Calculated properties

Formula & Symmetry & Functional & Result \\
\hline
YMg2SnN & P4/mmm & r2SCAN & nearest neighbours (Mg–N) 2.21 Å; nearest neighbours (Y–N) 2.37 Å; nearest neighbours (Y–Sn) 3.12 Å \\
Cl8CsFe2Rb & C2/m & r2SCAN+U+rVV10 & mean Bader basin volume (Cs) 38.7 Å³; mean Bader basin volume (Rb) 28.9 Å³; mean Bader basin volume (Fe) 11.2 Å³; mean Bader basin volume (Cl) 34.3 Å³ \\